formula  symmetry  system  functional  remark  defect formation energy [eV]
Ca5Au2Sn  Fmmm  neutral Sn-on-Ca antisite (site 1 of 3), 32-atom cell, from the pure elements  r²SCAN+SOC  -  0.03
Ba-Ca-Zn compound BaCa4Zn  #123  point defect H_i[0], 24-site supercell, all Δμ = 0 relative to the elemental phases  DFT-HSE06  doubtful: it includes the strain energy of another functional's geometry  -0.78
Pt-Ag-Ga compound Pt2AgGa2  #127  point defect V_Pt[0], 30-site supercell, all Δμ = 0 relative to the elemental phases  DFT-HSE06  doubtful: it includes the strain energy of another functional's geometry  1.89
NbVGe2Sb2  P4mm  neutral Nb vacancy, 24-atom cell, from the pure elements  MACE-MPA-0 (machine-learned potential)  -  1.98
Zr-Mn-Pt compound ZrMnPt2  #123  point defect Pt_Zr[0], 32-site supercell, all Δμ = 0 relative to the elemental phases  DFT-r2SCAN  -  1.06
ordered SrMgSi0.5Ge0.5  #99  point defect V_Mg[0], 24-site supercell, all Δμ = 0 relative to the elemental phases  r²SCAN+SOC  -  2.00
Ag-Cu compound Ag3Cu  #129  point defect V_Ag[0] (site 2 of 3), Cu-rich environment, 32 atoms per supercell  DFT-PBEsol  -  1.01
Ta2VPd9  P4/mmm  neutral Ta vacancy, 24-atom cell, from the pure elements  DFT-PBEsol  not the ground state  1.10
Sr-Mg-Pt-Ga compound Sr2MgPt4Ga3  #115  point defect V_Ga[0] (8-fold site), 40-site supercell, all Δμ = 0 relative to the elemental phases  DFT-PBEsol  -  1.90
Sc-Hf-Cu compound ScHfCu  #107  point defect Hf_i[0], 27-site supercell, all Δμ = 0 relative to the elemental phases  PET-OMat-S (machine-learned potential)  -  2.94
NbMoS2Se2  #2  point defect Se_S[0] (next to 2 Mo and 1 Nb), 24-site supercell, all Δμ = 0 relative to the elemental phases  DFT-HSE06  doubtful: it includes the strain energy of another functional's geometry  0.25
Ti5Co4Pd  P4/mmm  neutral Ti vacancy (site 3 of 3), 40-atom cell, from the pure elements  DFT-r2SCAN  doubtful: it includes the strain energy of another functional's geometry  2.12
Au2Cu  P-62m  neutral Cu vacancy (site 2 of 2), 27-atom cell, Au-rich  DFT-PBEsol  -  0.53
Zr-Ta-Nb compound ZrTaNb2  #123  point defect V_Zr[0], 32-site supercell, all Δμ = 0 relative to the elemental phases  rev-vdW-DF2  doubtful: it includes the strain energy of another functional's geometry  2.73
Mg-Ni-Ag compound Mg2NiAg  #225  point defect V_Ni[0], 32-site supercell, all Δμ = 0 relative to the elemental phases  MS-PBEl  -  0.13
BaRhBiO6  P312  neutral Rh interstitial, 27-atom cell, from the pure elements  r²SCAN+D3(BJ)  -  -2.77
rubidium titanium selenide (RbTi5Se8)  #12  point defect V_Se[0] (site 1 of 4), 28-site supercell, all Δμ = 0 relative to the elemental phases  DFT-PBEsol  doubtful: it relaxed to a cell whose proportions differ from the given one's by over 8%  3.56
Sc-Pt-Bi compound Sc6PtBi2  #157  point defect Sc_i[0], 27-site supercell, all Δμ = 0 relative to the elemental phases  DFT-PBEsol  -  2.34
indium aluminum sulfide (InAlS3)  #12  point defect Al_i[0], 30-site supercell, all Δμ = 0 relative to the elemental phases  HSE06+D3(BJ)  doubtful: it includes the strain energy of another functional's geometry  -1.14
rhodium cobalt phosphide (RhCoP)  #129  point defect V_Co[0], 24-site supercell, all Δμ = 0 relative to the elemental phases  DFT-PBEsol  -  1.01
lanthanum yttrium scandium oxide (La2YScO6)  #6  point defect V_O[0] (site 6 of 6), 30-site supercell, all Δμ = 0 relative to the elemental phases  LAK  doubtful: it includes the strain energy of another functional's geometry  6.71
Al3BP2As2  #25  point defect V_B[0], 72-site supercell, all Δμ = 0 relative to the elemental phases  r²SCAN+D4  -  1.65
yttrium palladium selenide (YPd3Se4)  #223  point defect V_Pd[0], 32-site supercell, all Δμ = 0 relative to the elemental phases  r²SCAN-L  doubtful: it includes the strain energy of another functional's geometry  0.23
SrTaNO2  #6  point defect V_O[0] (site 2 of 6), 30-site supercell, all Δμ = 0 relative to the elemental phases  MS1  doubtful: it includes the strain energy of another functional's geometry  6.06